With r2SCAN, we obtain for the (301) facet of Nb2CuSi2 [P4/mbm] a surface formation energy of 1.88 J m⁻².

With HSE06, we obtain for KZnAs [P63/mmc] a net spin moment of 0.00 μB per atom.

With r2SCAN, we obtain for Pd4GaGe [Pnma] a ρ_calc of 10.42 g/cm3, an energy relative to the most stable decomposition products of 23 meV atom⁻¹, a cohesive energy of the solid of 4.41 eV/atom and a density of states at the Fermi energy of 0.31 per eV per atom.

Calculations on BaCdP [C2/m] with r2SCAN yield a bulk modulus B of 45 GPa.

With HSE06, we obtain for thortveitite-type cadmium pyrovanadate a total (electronic + ionic) dielectric constant of 12.4.

With r2SCAN, we obtain for the (001) facet of Y3Pd12Bi [P4/mmm] a surface formation energy of 1.22 J m⁻².

Calculations on Cu2ZnSiS4 [Pmn21] with HSE06+D3 yield a net spin moment of 0.00 μB per atom.

Calculations on the (111) surface of ErCu4Au [F-43m] with r2SCAN yield an adsorption energy of intact H2O (r²SCAN) of -0.99 eV.

Calculations on Sc2Ni2Pb [Cmmm] with r2SCAN yield a formation enthalpy of -0.49 eV/atom.

With HSE06, we obtain for K2NiF4-type Ca2GeO4 [I4/mmm] a calculated smallest direct band-gap energy E_g,dir of 5.61 eV and a bandgap calculated with spin–orbit coupling (SOC) of 5.09 eV.

Calculations on Mg2HgCdS4 [Pmn21] with r2SCAN+rVV10 yield a formation enthalpy of -1.06 eV/atom.

With r2SCAN, we obtain for η-Mo3Ni3C a ρ_calc of 9.53 g/cm3, an energy relative to the most stable decomposition products of 45 meV atom⁻¹, a cohesive energy of the solid of 5.54 eV/atom and a density of states at the Fermi energy of 1.10 per eV per atom.

Calculations on Mg2Zn3SeS4 [I-4m2] with r2SCAN+rVV10 yield a self-trapped hole level depth of 0.82 eV and a STH binding energy of 0.05 eV.

With derived from HSE06, and from the study of doping limits (r2SCAN, against HSE06's band edges), we obtain for Cs3CuS2 [R-3c] an energy span from the hole-doping limit to the electron-doping limit of 2.42 eV.

Calculations on Hg2Cd2ZnTe5 [I-4m2] with r2SCAN yield a modulus of rigidity of 15 GPa and an elastic modulus of 41 GPa.

Calculations on Eu2Zn2As3 [C2/m] with r2SCAN+rVV10 yield a formation enthalpy of -0.99 eV/atom.

With the study of doping limits (r2SCAN, against HSE06's band edges), we obtain for Sr5Mo2N7 [P-1] an E_C − E_F at the n-type doping limit of -0.04 eV, a p-type Fermi-level pinning energy above the valence-band maximum of -0.39 eV and a larger of the n-type and p-type doping limits of -0.04 eV.

Calculations on Zr4AsTe5 [C2/m] with r2SCAN yield a mean atomic volume of 28.6 Å³ per atom.

Calculations on Hf3Se4 [I4132] with r2SCAN+rVV10 yield a formation enthalpy of -1.27 eV/atom.

With r2SCAN+rVV10, we obtain for BiCd24Be7Se32 [P-43m] a mean atomic volume of 25.8 Å³ per atom.

With r2SCAN+rVV10, we obtain for the (100) surface of Zn2GeSe4 [I-42m] a surface formation energy of 0.52 J m⁻².

Calculations on defect chalcopyrite zinc thiogallate [I-4] (start: r²SCAN) with GW (G0W0@r2SCAN) yield a calculated band gap of 3.98 eV.

With r2SCAN+U, we obtain for LiNiVO4 (lithium nickel vanadate) [P4122] (remark: the magnetic order is undecided) a largest local moment of 1.67 μB, a saturation magnetic polarisation J_s of 0.34 T and a FM stabilisation energy against the most favourable competing order of 0.0 meV per magnetic atom.

Calculations on InGa3O6 [P-1] with r2SCAN yield a bulk modulus B of 165 GPa.

Calculations on MgSc2O4 [Fd-3m] with r2SCAN yield a ρ_calc of 3.54 g/cm3, an energy relative to the most stable decomposition products of 45 meV atom⁻¹ and a cohesive energy of the solid of 6.58 eV/atom.

Calculations on the (10-13) facet of CuNb2CS2 [P3m1] with r2SCAN yield a surface formation energy of 1.00 J m⁻².

Calculations on KAu (potassium auride) [Pm-3m] with r2SCAN (remark: with spin-orbit coupling) yield an energy relative to the most stable decomposition products of 53 meV atom⁻¹.

With r2SCAN, we obtain for Chevrel-phase Mo3S4 a net spin moment of 0.00 μB per atom.

Calculations on the (331) facet of Zr2TcRu [Fm-3m] with r2SCAN yield a WF of 3.92 eV.

Calculations on Hf5Sb9 [P4/n] with r2SCAN yield a modulus of rigidity of 50 GPa and an elastic modulus of 128 GPa.

Calculations on Pd6InBi [P4/mmm] with r2SCAN yield a net spin moment of 0.00 μB per atom.

With r2SCAN+rVV10, against HSE06's band edges, we obtain for the point defect Li_i in Ba2Cu2S3 [C2/m] a donor level below the CBM of 0.28 eV, an acceptor ionisation energy (E_A − E_V) of 1.23 eV and a deepest defect energy level (above the VBM or below the CBM, whichever is closer) of 0.28 eV.